Computed values

PET-OMAD-S (machine-learned potential) run on N8 Si3 Zr3 (P31c) finished: volume = 13.5 Å³/atom
Stillinger-Weber (force field) run on Cd4 S3 Te1 (P4̄3m), +2.4% [111] uniaxial strain (remark: without LO-TO splitting) finished: highest optical phonon frequency at Γ = 362 cm⁻¹
LAK run on As1 Co1 Pd1 Sb1 (Pmm2), (001) in-plane biaxial strain of +2.4%, no out-of-plane cell relaxation (remark: doubtful: the k-mesh, or the interpolation on it, may be too coarse) finished: D(E) averaged from about 0.2 eV below to about 0.2 eV above EF = 0.574 states/eV per atom
PBE+D3(BJ) run on silicon(IV) sulfide (SiS₂) (P2₁/c), (100) in-plane biaxial strain of +1% finished: lowest ω_opt(Γ) (< 0 if imaginary) = 80.06 cm⁻¹
r²SCAN+SOC run on Nb1 S4 W1, free-standing 2D crystal, biaxially strained in plane by +2.4% finished: workfunction = 6.13 eV
PBE run on Ag1 Cr1 O4 Sr2 (P4/mmm) (remark: not the ground state) finished: formation energy from the elements = -1.81 eV per atom
r2SCAN run on Co2 F9 O3 V2 (C2) finished: largest local magnetic moment (spin contribution) = 3.040 μB
PBEsol run on zinc-blende beryllium monoxide finished: formation energy from the elements = -2.84 eV per atom [measured: BeO (P63mc): formation enthalpy = -142 kcal/mol]
PBE run on Ca1 Cd1 S3 Zn1 (P3m1), (0001) in-plane biaxial strain of -2% finished: energy difference ΔE with respect to the unstrained lattice = 5.826 meV/atom, avg. in-plane stress (+ = tension) = -1.730 GPa
PBE run on Al1 Cu1 Pt2 (I4̄m2), lattice parameters set to Ag₂CuAl values finished: D(E) averaged from about 0.2 eV below to about 0.2 eV above EF = 0.404 states/eV per atom, ⟨vF⟩ = 6.542 10⁵ m/s
optB88-vdW run on As1 Br1 Fe2 (P6̄m2), alternating spin-up and spin-down (101̄0) planes finished: D(E) averaged from about 0.4 eV below to about 0.4 eV above EF = 0.697 states/eV per atom, largest local magnetic moment (spin contribution) = 2.404 μB
MACE-MPA-0 (machine-learned potential) run on rutile niobium(IV) oxide (P4₂/mnm) finished: energy per atom referenced to the C2/m structure = -12.89 meV/atom
SevenNet-0 (machine-learned potential) run on NBT (NaBiTi₂O₆) (I4̄2m) (remark: without LO-TO splitting) finished: highest optical phonon frequency at Γ = 770 cm⁻¹
r2SCAN run on Al1 Cd1 In1 O4 (R3m), pressure: 7.5 GPa finished: hole conductivity effective mass (directional harmonic mean) = 2.489 m₀
PBE run on As1 W1 (P6₃mc) finished: volume = 17.5 Å³/atom
SevenNet-l3i5 (machine-learned potential) run on Li1 O3 W1 (R3̄c) (remark: without LO-TO splitting) finished: highest optical phonon frequency at Γ = 621 cm⁻¹
PBE run on perovskite potassium trifluoronickelate, -1.2% [110] uniaxial strain finished: density = 3.873 g/cm^3, average nearest-neighbor distance = 2.185 Å, minimum distance from K to its nearest neighbors = 2.832 Å, maximum distance from K to its first-shell neighbors = 2.882 Å, mean strain normal to the load axis = 0.381 % [measured: unstrained KNiF3 (cubic perovskite, Pm-3m): density = 3.986 g/cm³ (298 K, X-ray density)]
PET-MAD-S 1.6 (machine-learned potential) run on Ga1 Pb4 (I4/mmm) finished: isotropic shear modulus μ (Hill approximation) = 5.65 GPa, Young's modulus (Voigt–Reuss–Hill average) = 16.27 GPa, c11 = 60.72 GPa, c12 = 36.26 GPa, c13 = 41.12 GPa, c33 = 52.23 GPa
r²SCAN+rVV10 run on Ir2NiAg2Cu7 (Pmm2) finished: volume = 12.7 Å³/atom
HSE06@PBE run on Ca1 Cl4 Zn1 (P2/m) finished: theoretical band gap = 5.16 eV
PBE+D3(BJ) run on In4 S1 Se1 Te2 (P3m1) finished: formation energy from the elements = -0.37 eV per atom
r2SCAN run on As2 Cr3 O8 (P2₁/c) finished: largest local magnetic moment (spin contribution) = 3.720 μB
PBE run on Ge2 Ni1 Pt1 (Pmc2₁), -1% [001] uniaxial strain finished: volume = 15.3 Å³/atom
PBE run on C2 Mg1 Mn1 O6 (R3̄) finished: formation energy from the elements = -1.77 eV per atom